Simulation summary

Free holes in potassium calcium carbonate fluoride (KCa(CO3)F) in #187 was studied in r2SCAN+SOC, where its Seebeck coefficient at 300 K (doping 1e+18 per cm³) equals 646 μV/K, its Seebeck coefficient at 300 K (doping 1e+19 per cm³) equals 447 μV/K, its Seebeck coefficient at 300 K (doping 1e+20 per cm³) equals 249 μV/K and its Seebeck coefficient at 300 K (doping 1e+21 per cm³) equals 67 μV/K.
Within r2SCAN+SOC, free carriers (electrons) in Ag2GeSe2S in #36 (remark: The undoped crystal's own electrons and holes change the coefficient by 10 μV/K or more up to 10¹⁸ per cm³ at 900 K, and the second set's often at heavier doping and lower temperature too. Those values hang on the gap, and on giving electrons and holes the same relaxation time. r2SCAN usually makes a gap too narrow. HSE06 gives these bands a gap of 1.05 eV) is found to have a Seebeck coefficient at 300 K (doping 1e+18 per cm³) of -236 μV/K, a Seebeck coefficient at 300 K (doping 1e+19 per cm³) of -86 μV/K and a Seebeck coefficient at 300 K (doping 1e+20 per cm³) of -25 μV/K.